Computed values

HSE06 hybrid DFT run on monoclinic ZrO2 [P21/c], Cl on O's site next to a vacancy of O, in its lowest form at each charge (remark: the supercell may bias an open shell's anisotropy; a charge isn't stable at this strain; not checked against measurements) finished: change in defect formation energy at -2% biaxial strain in the (001) plane for charge state +2, with the Fermi level at the VBM = 231 meV
HSE06 hybrid DFT run on wurtzite GaN [P63mc], interstitial H next to interstitial N, in its lowest form at each charge (remark: the pair may not be bound; it may have changed its form; a charge isn't stable at this strain; not checked against measurements) finished: change in defect formation energy at -2% biaxial strain in the (001) plane for charge state +2, with the Fermi level at the VBM = 687 meV